DFT results

formula	case	theory	remark	ideal tensile strength (the highest normal stress) [GPa]
Ni solute occupying a host-atom site in the Σ5 (210)/[001] symmetric tilt GB of fcc Cu	one Ni atom per 0.14 nm² of boundary, pulled along its normal at 0 K with the lateral lattice held, 30-site bicrystal 3.6 Å across at its narrowest with boundaries 12 Å apart	PBEsol	not checked against measurements; the boundary hardly binds this guest, so it's unlikely to reach this coverage; usually a few % past an instability	20.7